Simulation summary

We ran phonons at Γ and the response to a field (r2SCAN) on CaPb2SnTe4 in R-3m (temperature: 900, bands: hse06, carriers: electrons, doping: 19) and found that its ε_static as supplied to AMSET is 163.4 and its effective polar phonon frequency in energy units is 16 meV.
When orthorhombic Mg3CdSb8 in C222 (temperature: 600, bands: hse06, carriers: electrons, doping: 19) is calculated with phonons at Γ and the response to a field (r2SCAN+rVV10), the ε_static as supplied to AMSET is 18.8 and the effective polar phonon frequency in energy units is 15 meV.
When HgAsP in Pna21 (temperature: 900, bands: hse06, carriers: electrons, doping: 19) is calculated with phonons at Γ and the response to a field (r2SCAN), the ε_static as supplied to AMSET is 18.1 and the effective polar phonon frequency in energy units is 9 meV.
We ran phonons at Γ and the response to a field (r2SCAN+rVV10) on monoclinic KInSb4 in C2 (temperature: 600, bands: hse06, carriers: electrons, doping: 19) and found that its ε_static as supplied to AMSET is 14.0 and its effective polar phonon frequency in energy units is 14 meV.
We ran phonons at Γ and the response to a field (r2SCAN) on rhombohedral La3Au3Bi3As in R3c (temperature: 900, bands: hse06, carriers: holes, doping: 19) and found that its ε_static as supplied to AMSET is 35.6 and its effective polar phonon frequency in energy units is 12 meV.
When orthorhombic SnAs2 in Pbam (temperature: 300, bands: hse06, carriers: electrons, doping: 19) is calculated with phonons at Γ and the response to a field (r2SCAN+rVV10), the ε_static as supplied to AMSET is 15.9 and the effective polar phonon frequency in energy units is 20 meV.
When monoclinic Cu2ZnGeTe4 in Pc (temperature: 600, bands: hse06, carriers: holes, doping: 19) is calculated with phonons at Γ and the response to a field (r2SCAN), the ε_static as supplied to AMSET is 14.8 and the effective polar phonon frequency in energy units is 22 meV.
When cubic CsGaGe28P4 in F-43m (temperature: 300, bands: hse06, carriers: electrons, doping: 19) is calculated with phonons at Γ and the response to a field (r2SCAN+rVV10), the ε_static as supplied to AMSET is 13.2 and the effective polar phonon frequency in energy units is 8 meV.